Simulation summary

## FeGe₄Zn in No. 140
r²SCAN results
occupation n_4p per Ge atom: 2.7
occupied Ge 4p band center relative to the Fermi level: -4.49 eV

## Br₈Ce₂Sn in No. 12
r²SCAN+rVV10 results
occupation n_5d per Ce atom: 1.6
occupation n_4f per Ce atom: 1.2
mean energy of the filled cerium 4f states measured from the valence band edge: -0.24 eV
occupation n_5s per Sn atom: 2.0
mean energy of the filled tin 5s states measured from the valence band edge: -5.41 eV
occupation n_5p per Sn atom: 1.4

## AgInY₂ in No. 225
r²SCAN results
occupation n_4d per Y atom: 2.0
occupied Y 4d band center relative to the Fermi level: -2.02 eV
occupation n_4d per Ag atom: 9.8
occupied Ag 4d band center relative to the Fermi level: -5.10 eV
occupation n_5s per In atom: 1.2
occupied In 5s band center relative to the Fermi level: -5.90 eV

## AuSiY₂ in No. 11
r²SCAN results
occupation n_4d per Y atom: 2.0
occupied Y 4d band center relative to the Fermi level: -2.34 eV
occupation n_5d per Au atom: 9.5
occupied Au 5d band center relative to the Fermi level: -5.34 eV
occupation n_3p per Si atom: 3.4
occupied Si 3p band center relative to the Fermi level: -2.28 eV